Computed values

tetragonal HfRh2Ag intermetallic [P4/mmm]; r²SCAN; ε″ (interband, 3 eV) 25; ε″ (interband, 5 eV) 10
monoclinic Sc6As2P3S [C2/m]; r²SCAN; electronic density of states at the Fermi level N(E_F) 0.17 per eV per atom
hillite (Ca2Zn(PO4)2·2H2O); r²SCAN; electron effective mass m* 0.49 m_e
orthorhombic Sr3Pd3Ga2 intermetallic [Pnma]; r²SCAN; occupation n_4d per Pd atom 9.5; mean energy of the filled palladium 4d states measured from the Fermi level -3.01 eV; occupation n_4s per Ga atom 1.5; mean energy of the filled gallium 4s states measured from the Fermi level -6.28 eV; occupation n_4p per Ga atom 2.6; mean energy of the filled gallium 4p states measured from the Fermi level -2.20 eV
CsAlGeO4 [Imm2]; r²SCAN; electron effective mass m_n* (density of states) 0.42 m_e; effective density of states in the conduction band at 300 K 6.9e+18 per cm³; energy separation to the next conduction band 1.91 eV; hole effective mass 11 m_e; effective hole mass for density of states calculations 15 m_e; effective density of states at the valence band edge at 300 K 1.5e+21 per cm³
BiUS4 [P2/m]; r2SCAN+rVV10; formation energy from the elements -1.05 eV per atom
rhombohedral Sc4PdZn2Al intermetallic [R-3m]; r²SCAN; (ρλ)_max (worst transport axis) 17.0 ×10⁻¹⁶ Ω m²
monoclinic Eu2ScMoO6 (europium scandium molybdenum oxide) [P21/c]; HSE; maximum magnitude of the atomic-sphere moment μ(Eu) 6.37 Bohr magnetons; maximum magnitude of the atomic-sphere moment μ(Mo) 1.06 Bohr magnetons